Crystal & Symmetry & Method & Remark & ΔE vs. Fd$\bar{3}$m order [meV per atom] \\
\hline
TiW & P4$_2$/mmc & r2SCAN-L & doubtful: it includes the strain energy of another functional's geometry & 6.055 \\